{"compound": "amorphous SiO2 with 4.1 OH per nm², carrying the product of O-H* + MoCp2H2 → O-MoH(C5H5)2* + H2", "system": "reaction MoH(C5H5)2* + H2 → MoH2(C5H5)* + CpH, slab cell with a surface area of 1.45 nm²", "method": "ωB97M-V//r²SCAN+rVV10", "remark": "not checked against measurements; one patch of a glass that a learned potential made; the precursor's own reaction is doubtful; the slab has a lower form", "reaction energy (from the separated reactants to the separated products) [eV]": 2.08}
{"compound": "F-decorated O vacancy near the interface of amorphous HfO2 on amorphous InGa3Zn2O8", "system": "at a depth of 1.4 Å in amorphous InGa3Zn2O8 from interface 1", "method": "r2SCAN", "remark": "one site in one model; includes a wider rearrangement of the stack; not checked against measurements", "binding energy (positive if bound) relative to a free F atom (charge +1 before and after) [eV]": 5.51}
{"compound": "unpassivated Mo(110) surface", "system": "reaction WF5* → WF4* + F* (further dissociation; following WF6 → WF5* + F*; the grafted W is bonded to four Mo of the surface), lateral cell area of 1.12 nm²", "method": "rev-vdW-DF2//r²SCAN+rVV10", "remark": "not checked against measurements", "reaction energy [eV]": -0.63}
{"compound": "bare α-Al2O3(0001)", "system": "surface Al atom (bonded to 3 O, and to O of the adsorbate; 0.4 Å above the adsorbate-free surface's top heavy atom) beside reacted acetylacetone (enol) (split into C5H7O2 (on Al) and H (on O)), coverage 0.73 per nm²", "method": "r²SCAN on r²SCAN+rVV10 geometries", "remark": "other products may be lower", "Bader charge of Al (ground state) [e]": 2.48, "Bader charge of Al (with the core hole, counting its charge) [e]": 2.95}
{"compound": "hydroxylated anatase TiO2(001), with 4.7 terminal OH per nm², after adsorbing 1.6 HF per nm²", "system": "1.28 nm² cell", "method": "r²SCAN+rVV10", "remark": "a rebuilt layer, which a real surface needn't reach", "mean Bader charge before the modification (surface O bonded to 1 H of the added atoms) [e]": -1.13, "mean Bader charge after the modification (surface O bonded to 1 H of the added atoms) [e]": -1.17, "mean length of the intact back bonds to Ti before the modification (surface O bonded to 1 H of the added atoms) [Å]": 1.820, "mean length of the intact back bonds to Ti after the modification (surface O bonded to 1 H of the added atoms) [Å]": 1.800}
{"compound": "low-density non-crystalline InGaZnO4 (mass density 5.53 g/cm³)", "system": "O atom (neighbours Ga at 1.84 Å (which has 4 O), Ga at 1.87 Å (4 O), Zn at 2.00 Å (4 O); 2.7 Å from the defect) at an O vacancy holding one H (charge -1; as H on metal; the missing O was bonded to 1 In, 1 Ga and 1 Zn; nearest metals Zn at 1.8 Å, In at 2.4 Å, Ga at 2.8 Å, In at 2.9 Å and Zn at 3.0 Å)", "method": "r2SCAN", "remark": "such values missed their lab check; a learned potential made the glass; metals trap two of the electrons, and in HSE06 such forms are almost never as stable as charge +1; includes a lasting rearrangement of the glass", "quadrupole coupling C_Q of ¹⁷O [MHz]": 6.05, "field-gradient asymmetry η": 0.26}
{"compound": "one NO molecule on free-standing monolayer h-BN with a triangular nine-atom hole (six B and three N) whose 9 rim atoms each carry one H", "system": "in its physisorption well on the way out", "method": "RPBE-D3(0) on r²SCAN+rVV10 geometries", "net spin moment [μB]": 1}
{"compound": "reaction RuCp2(g) + 1/3 Si3H8(g) → RuSi(s) + 2 CpH(g) + 1/3 H2(g)", "method": "ωB97M(2) with measured sublimation enthalpies and rev-vdW-DF2's formation energy of the solid", "remark": "the same calculation in ωB97M-V missed its lab check", "reaction enthalpy at 298 K [eV]": -0.63}
{"compound": "amorphous HfO2 film surface with an areal OH density of 6.7/nm²", "system": "reaction O-H* + HfCp(NMe2)3 → O-Hf(C5H5)(NMe2)2* + HNMe2 (HfCp(NMe2)3 = (cyclopentadienyl)tris(dimethylamido)hafnium) at a full inhibitor layer of 2,2,6,6-tetramethyl-3,5-heptanedione (enol) (bound by Hthd + OH* → C11H19O2* + H2O; 1.7 per nm²), less one molecule per cell,, 10 Pa gas pressure, 1.19 nm² cell", "method": "transition-state theory on ωB97M-V//r²SCAN+rVV10", "remark": "not checked against measurements; one patch of a glass that a learned potential made; with estimated vibrations", "log10 of the net rate per site in s⁻¹, ignoring competing reactions (150 °C)": 4.1, "log10 of the net rate per site in s⁻¹, ignoring competing reactions (250 °C)": 4.1, "log10 of the net rate per site in s⁻¹, ignoring competing reactions (350 °C)": 3.8}
{"compound": "fluorinated wurtzite ZnO(10-10), with 11.9 F per nm²", "system": "reaction Zn* + 2 F* + SiCl4(g) → Zn vacancy + ZnFCl(g) + SiFCl3(g) at a top Zn atom (originally bonded to 4 F and 1 O), 1.34 nm² cell", "method": "r²SCAN+rVV10", "remark": "this method missed its lab check on which materials etch; the surface is metastable, as it has a lower form", "overall reaction energy per atom removed [eV]": 1.55}
{"compound": "otherwise H-passivated Si(001)-2×1 surface with rebonded SB steps", "system": "reaction Si3H8(g) → Si2H5* + SiH3* (dissociative adsorption) at two neighbouring rebonded atoms at a step's foot (bare Si and bare Si), lateral cell area of 4.73 nm²", "method": "transition-state theory on HSE06-D3(BJ)//r²SCAN+rVV10", "remark": "r2SCAN+rVV10 missed its lab check on barriers; a barrierless path may exist", "log10 of the rate constant of crossing the barrier in s⁻¹ (from the adsorbed state, 1000 °C)": 11.4}
{"compound": "reaction SiBr4* → SiBr3* + Br* on Si-terminated ZrSi2(021) (axes c < a < b)", "method": "r²SCAN+rVV10//rev-vdW-DF2", "remark": "not checked against measurements", "reaction energy (each species adsorbed separately) [eV]": -2.01}